{"compound": "Li2Ba2ZrS5", "space_group": "C2/m", "system": "-1% biaxial strain in the (001) plane", "method": "DFT (r2SCAN)", "volume [Å^3/atom]": 23.2}
{"compound": "La4PAsSb2", "space_group": "P2/m", "system": "-0.5% uniaxial strain along [001]", "method": "HISS+SOC", "volume [Å^3/atom]": 31.6}
{"compound": "Nb2AlC", "space_group": "No. 166", "method": "DFT (PBEsol)", "volume [Å^3/atom]": 14.6}
{"compound": "BeIn2SiN4", "space_group": "No. 121", "method": "DFT (PBEsol)", "volume [Å^3/atom]": 11.6}